{"compound": "hexagonal Zn3Co", "space_group": "No. 194", "method": "r2SCAN", "bare intraband plasma frequency ħω_p [eV]": 3.66, "lowest of the three principal unscreened plasma energies [eV]": 2.66, "lowest plasmon energy [eV]": 14.48, "quasi-static Q_LSPR (−ε1/ε2) at 633 nm": 0.34, "solar absorptance of an opaque sample [%]": 38, "daylight transmittance of a 10 nm film [%]": 24}
{"compound": "orthorhombic AuAg3Sr4", "space_group": "No. 25", "method": "r2SCAN", "bare intraband plasma frequency ħω_p [eV]": 4.16, "lowest of the three principal unscreened plasma energies [eV]": 3.44, "quasi-static Q_LSPR (−ε1/ε2) at 633 nm": 0.72, "solar absorptance of an opaque sample [%]": 36, "daylight transmittance of a 10 nm film [%]": 44, "mean imaginary part of the interband dielectric function from 800 to 2500 nm": 25}